{"compound": "In₃Pt₂", "space_group": "P3̄m1", "method": "BLYP", "density of electronic states g(E) within roughly 0.4 eV on either side of the Fermi level [states/eV per atom]": 0.275}
{"compound": "Co₃FeSc₄", "space_group": "I4/mmm", "system": "Rh-on-Co substitution (site 1 of 2), on 1 of 12 sublattice sites", "method": "HSE12s", "density of electronic states g(E) within roughly 0.4 eV on either side of the Fermi level [states/eV per atom]": 0.303}
{"compound": "(010) Al₄GaP₄As surface", "space_group": "Cm", "system": "slab thickness = 5.8 Å", "method": "HSE06", "calculated smallest valence-to-conduction band gap at the same k-point [eV]": 1.294}
{"compound": "chalcopyrite-type zinc silicon phosphide", "system": "Pb-on-Zn substitution, on 1 of 8 sublattice sites", "method": "TASK", "remark": "doubtful", "net spin magnetic moment per cell [Bohr magnetons]": 0.039}
{"compound": "Ca2CdBi2", "space_group": "Cmc21", "method": "HSE06", "calculated smallest valence-to-conduction band gap at the same k-point [eV]": 0.380}
{"compound": "SnRh", "space_group": "P3̄m1", "system": "Cu-on-Rh substitution, on 1 of 18 sublattice sites", "method": "LDA", "density of electronic states g(E) within roughly 0.4 eV on either side of the Fermi level [states/eV per atom]": 0.418}
{"compound": "Ga5Al2P4Sb3", "space_group": "Cm", "system": "neutral Ga-on-P antisite (site 1 of 4), 42-atom cell", "method": "LDA", "remark": "doubtful", "net spin magnetic moment per cell [Bohr magnetons]": 0.108, "largest local spin magnetic moment μ_spin [Bohr magnetons]": 0.027}
{"compound": "NbSr₂O₄", "space_group": "I4/mmm", "method": "r2SCAN", "density of electronic states g(E) within roughly 0.4 eV on either side of the Fermi level [states/eV per atom]": 0.360}